Task: estimate the HSE06 result for La2InTe (R-3m, No. 166) (remark: doubtful: it includes the strain energy of another functional's geometry).
Answer: relative energy E_rel (reference: Cmcm structure) 90.30 meV/atom

Q: What does RPA@r2SCAN give for YGe (P6_3/mmc, No. 194) (optimized from the NiAs prototype)?
A: The relative energy E_rel (reference: Cmcm structure) is 305.2 meV/atom.

Q: What does LDA give for NbIr2Co (Ama2, No. 40) (remark: doubtful: it includes the strain energy of another functional's geometry)?
A: The relative energy E_rel (reference: Cmcm structure) is 24.70 meV/atom.

Q: What does PET-OMAD-S (machine-learned potential) give for NaHg (R-3m, No. 166)?
A: The relative energy E_rel (reference: Cmcm structure) is 71.93 meV/atom.

Task: estimate the PET-OMAD-S (machine-learned potential) result for BrI (F-43m, No. 216) (remark: doubtful: it includes the strain energy of another functional's geometry).
Answer: relative energy E_rel (reference: Cmcm structure) 565.8 meV/atom

Task: estimate the LDA result for La2GaTe (R-3m, No. 166) (remark: doubtful: it includes the strain energy of another functional's geometry).
Answer: relative energy E_rel (reference: Cmcm structure) 91.06 meV/atom

Q: What does LDA give for BaCuZn2 (R-3m, No. 166) (remark: doubtful: it includes the strain energy of another functional's geometry)?
A: The relative energy E_rel (reference: Cmcm structure) is 19.94 meV/atom.

Task: estimate the SG4 result for LaBi2 (P4/nmm) (remark: doubtful: it includes the strain energy of another functional's geometry).
Answer: relative energy E_rel (reference: Cmcm structure) 97.92 meV/atom

Q: What does PET-OMat-S (machine-learned potential) give for CeGa (R-3m, No. 166)?
A: The relative energy E_rel (reference: Cmcm structure) is 204.2 meV/atom.

Q: What does r²SCAN give for LaZn2In (Fm-3m, No. 225)?
A: The relative energy E_rel (reference: Cmcm structure) is 98.85 meV/atom.

Q: What does RPA@r2SCAN give for NTe (P-6m2, No. 187)?
A: The relative energy E_rel (reference: Cmcm structure) is 617.9 meV/atom.

Q: What does BEEF-vdW give for LaGe (P6_3/mmc, No. 194) (optimized from the NiAs prototype) (remark: doubtful: it includes the strain energy of another functional's geometry)?
A: The relative energy E_rel (reference: Cmcm structure) is 353.4 meV/atom.

Q: What does r2SCAN+rVV10 give for PbFBr (Cmcm) (started as P21/m)?
A: The relative energy E_rel (reference: Cmcm structure) is 0.00 meV/atom.

Q: What does EAM (force field) give for CuAl (P-6m2, No. 187)?
A: The relative energy E_rel (reference: Cmcm structure) is 213.1 meV/atom.

Q: What does LDA give for PuPt (R-3m, No. 166) (remark: not the ground state; doubtful: it includes the strain energy of another functional's geometry)?
A: The relative energy E_rel (reference: Cmcm structure) is 233.0 meV/atom.

Task: estimate the SevenNet-0 (machine-learned potential) result for CuO2 (I4_1/amd, No. 141) (remark: doubtful: it includes the strain energy of another functional's geometry).
Answer: relative energy E_rel (reference: Cmcm structure) 2.14 meV/atom

Q: What does WC give for cubic VC (remark: doubtful: it includes the strain energy of another functional's geometry)?
A: The relative energy E_rel (reference: Cmcm structure) is -437.0 meV/atom.

Q: What does vdW-DF3-opt2 give for CaZn (Pm-3m, No. 221) (remark: doubtful: it includes the strain energy of another functional's geometry)?
A: The relative energy E_rel (reference: Cmcm structure) is 1.60 meV/atom.

Q: What does RPA@r2SCAN give for WIr2Co (P4/mmm, No. 123)?
A: The relative energy E_rel (reference: Cmcm structure) is 87.96 meV/atom.

Task: estimate the HSE06 result for HfGe2 (I4/mmm, No. 139) (remark: doubtful: it includes the strain energy of another functional's geometry).
Answer: relative energy E_rel (reference: Cmcm structure) 266.8 meV/atom

Task: estimate the AM05 result for LiTaO3 (P4/mbm, No. 127).
Answer: relative energy E_rel (reference: Cmcm structure) -94.10 meV/atom

Task: estimate the LAK result for Hf3Fe (P4/mmm) (remark: doubtful: it includes the strain energy of another functional's geometry).
Answer: relative energy E_rel (reference: Cmcm structure) -49.65 meV/atom

Q: What does HSE06 give for Hf2FeSi (Pmmn, No. 59) (remark: doubtful)?
A: The relative energy E_rel (reference: Cmcm structure) is 11.35 meV/atom.